First-principles data

Task: estimate the r2SCAN meta-GGA result for MgSn2O5 (space group Cc).
Answer: density 5.96 g/cm³, energy above competing phases 39 meV/atom and cohesive energy 4.92 eV/atom